Calculated properties

We ran PET-OMat-S (machine-learned potential) on a Ni6SbTe2(100) slab (I4mm, #107) (3.8 Å film) and found that its surface energy σ is 1.02 J m-2. When a Cu2BaSb2(100) slab (P4/nmm, #129) (9.3 Å film) is calculated with GGA-PBEsol, the surface energy σ is 0.71 J m-2. We ran r²SCAN on a Pt3Mn(0001) slab (P6_3/mmc, #194) (11.2 Å film) and found that its surface energy σ is 1.61 J m-2. When the (10-11) surface of IrRh2In4 (R-3m) (3.8 Å film) is calculated with HSE (remark: doubtful: it includes the strain energy of another functional's geometry), the surface energy σ is 1.25 J m-2. We ran r²SCAN+rVV10 on the (11-20) surface of LaCuS2 (P3m1) (12.1 Å film) and found that its surface energy σ is 0.67 J m-2. We ran PET-OMAD-S (machine-learned potential) on a MoZrTi2C4(11-20) slab (R3m, #160) (7.8 Å film) and found that its surface energy σ is 3.30 J m-2. When a SnPb4SeTe4(11-20) slab (R-3m, #166) (4.5 Å film) is calculated with PET-OMat-S (machine-learned potential), the surface energy σ is 0.15 J m-2. We ran r²SCAN on a RuTi2B2(100) slab (P4/mbm, #127) (8.7 Å film) and found that its surface energy σ is 3.73 J m-2.